{"formula": "TiNb2Pt", "sg": "P42/mmc", "xc": "r2SCAN+SOC", "density of states within about 0.4 eV of the Fermi level [states/eV per atom]": 0.801}